Simulation summary

Compound & Space group & Case & Functional & Remark & E$_{vac}$ − E$_{F}$ [eV] & experiment \\
\hline
MnCo & P-6m2 & (11-20) surface, 3.7 Å film & GGA-PBEsol & doubtful & 4.67 & - \\
Fe$_{3}$Sn & - & (0001) surface slab, thickness ≈ 8 Å, Re substituted for the outermost Sn & GGA-PBE & doubtful & 4.82 & - \\
(11-20) ordered CuTe$_{0.5}$Se$_{0.5}$ surface & #187 & 10.1 Å slab & GGA-PBE & - & 5.03 & - \\
(110) NiRhCuAl surface & #25 & 8.6 Å slab & GGA-PBEsol & - & 4.97 & - \\
(101) CuO surface & #131 & 7.7 Å slab & RPBE & - & 5.23 & CuO (C2/c): work function = 5.34 eV (photoelectric threshold of semiconductor, surface possibly not fully clean) \\
(11-20) SrGa$_{2}$H$_{2}$ surface & #164 & 6.7 Å slab & MS2 & - & 3.55 & - \\
NaO2 & - & (010) film, about 8 Å thick & GGA-PBEsol & - & 4.74 & - \\
SrBi3 & Pm-3m & (111) surface, 8.6 Å film & vdW-DF-cx & - & 3.56 & - \\
Pt & - & (111) surface slab, thickness ≈ 9 Å, Ir substituted for the outermost Pt & GGA-PBE & - & 5.65 & - \\
(110) Li$_{2}$RhGa surface & #216 & 6.3 Å slab & r2SCAN meta-GGA & - & 3.70 & - \\
MgCuAl2 & Cmcm & (001) surface, 3.5 Å film & r2SCAN meta-GGA & - & 4.22 & - \\
PtCu3 & Pm-3m & (111) surface, 6.5 Å film & GGA-PBEsol & - & 5.22 & - \\